Compound, Space group, Functional, Result
Al3AsSb2, Imm2, DFT-PBE, density 3.967 g/cm³; mean distance to the nearest neighbour 2.561 Å; lattice constant a 4.292 Å; lattice constant b 12.87 Å; lattice constant c 6.056 Å; mean distance from the Al site to its 4 nearest neighbours 2.628 Å
LiKO2, P6_3/mmc, DFT-PBEsol, density 2.454 g/cm³; mean distance to the nearest neighbour 2.036 Å; lattice constant a 4.103 Å; lattice constant c 7.244 Å; mean distance from the O site to its first shell of neighbours 1.533 Å